Simulation summary

Formula & System & Method & Remark & Result \\
\hline
antipolar orthorhombic (Pbca) Hf0.5Zr0.5O2 with Al on 6.25% of the cation sites, Y on 6.25% of the cation sites and compensating vacancies on 3.12% of the O sites & stress-free, one quasi-random Hf14Zr14Al2Y2O62 cell & r2SCAN+rVV10 & - & volume per cation site 33.21 Å³ \\
antipolar o-ZrO$_{2}$ (Pbca) with 6.25% Al cation substitution compensated by 1.56% vacancies on the O sublattice & polar-phase (111) in-plane lattice, ε$_{∥}$ = -2%, this phase in its lowest-energy epitaxial orientation, single quasirandom Zr$_{30}$Al$_{2}$O$_{63}$ supercell & r2SCAN+rVV10 & - & volume per cation site 32.82 Å³; mean in-plane stress (positive if tensile) -5.4 GPa \\
Zn/O co-substituted wurtzite GaN (8.33% of cation sites Zn, 8.33% of anion sites O) & fully relaxed Ga$_{44}$Zn$_{4}$N$_{44}$O$_{4}$ supercell, one special quasi-random structure & r2SCAN+rVV10 & - & volume per cation site 22.71 Å³; c/a ratio 1.628; mean internal parameter u 0.3767 \\
polar orthorhombic ZrO$_{2}$ (space group 29) with cation-site Mg at 3.12% and compensating O vacancies on 1.56% of the O sublattice & biaxially strained (0%) (111) film, single Zr$_{31}$MgO$_{63}$ SQS, coherent polarization reversal by exchange of the polar and nonpolar spacer layers & r2SCAN+rVV10 & - & volume per cation site (at the transition state) 33.98 Å³; calculated band gap (at the transition state) 4.25 eV \\
wurtzite-type Al$_{0.75}$Sc$_{0.25}$N containing O at 6.25% of anion sites and charge-balancing cation vacancies at 2.08% of cation sites & zero stress, single Al$_{35}$Sc$_{12}$N$_{45}$O$_{3}$ SQS, lowest-energy unconstrained switching path found, 48 f.u. reversed & r2SCAN+rVV10 & - & volume per cation site (at the transition state) 22.70 Å³; c/a ratio (at the transition state) 1.543; calculated band gap (at the transition state) 3.52 eV \\
polar orthorhombic (Pca21) Hf$_{0.5}$Zr$_{0.5}$O$_{2}$ with Ce on 6.25% of the cation sites & σ = 0, Hf$_{15}$Zr$_{15}$Ce$_{2}$O$_{64}$ SQS (one configuration), homogeneous P reversal through P4_2/nmc & r2SCAN+rVV10 & - & volume per cation site (at the transition state) 33.99 Å³; calculated band gap (at the transition state) 2.62 eV \\
zinc blende AlN co-doped with 4.17% Ca and 2.08% V on the cation sites & fully relaxed Al$_{45}$Ca$_{2}$VN$_{48}$ supercell, one special quasi-random structure & r2SCAN+rVV10 & - & volume per cation site 21.34 Å³ \\
polar orthorhombic HfO$_{2}$ (space group 29) with cation-site Co at 3.12% and compensating O vacancies on 1.56% of the O sublattice & σ = 0, Hf$_{31}$CoO$_{63}$ SQS (one configuration), homogeneous P reversal through P4_2/nmc & r2SCAN+rVV10 & - & volume per cation site (at the transition state) 33.10 Å³; calculated band gap (at the transition state) 2.33 eV \\
polar orthorhombic (Pca21) Hf$_{0.5}$Zr$_{0.5}$O$_{2}$ with Al on 6.25% of the cation sites and Ta on 6.25% of the cation sites & stress-free, single Hf$_{14}$Zr$_{14}$Al$_{2}$Ta$_{2}$O$_{64}$ special quasirandom structure, collective polarization reversal through the Pbcm intermediate with oxygen crossing the cation planes & r2SCAN+rVV10 & - & volume per cation site (at the transition state) 32.18 Å³; calculated band gap (at the transition state) 4.08 eV \\
Co-doped Pbcn Hf$_{0.5}$Zr$_{0.5}$O$_{2}$ (3.12 cat.% Co) with compensating O vacancies on 1.56% of O sites & fully relaxed Zr$_{16}$Hf$_{15}$CoO$_{63}$ supercell, one special quasi-random structure & r2SCAN+rVV10 & - & volume per cation site 36.40 Å³; net spin moment of the cell (from a start with parallel spins) 3 μB \\
Si/C co-substituted wurtzite Al$_{0.67}$Sc$_{0.33}$N (8.33% of cation sites Si, 8.33% of anion sites C) & fully relaxed Al$_{28}$Sc$_{16}$Si$_{4}$C$_{4}$N$_{44}$ supercell, one special quasi-random structure & r2SCAN+rVV10 & - & volume per cation site 22.92 Å³; c/a ratio 1.516; mean internal parameter u 0.3986 \\
tetragonal polymorph of HfO$_{2}$ (P42/nmc) with 6.25% of its cation sites taken by Al and 6.25% by Ta & polar-phase (001) in-plane lattice, ε$_{∥}$ = +2%, this phase in its lowest-energy epitaxial orientation, single quasirandom Hf$_{28}$Al$_{2}$Ta$_{2}$O$_{64}$ supercell & r2SCAN+rVV10 & the tetragonal cell is distorted, and is tetragonal only on average & volume per cation site 33.97 Å³; mean in-plane stress (positive if tensile) 4.1 GPa \\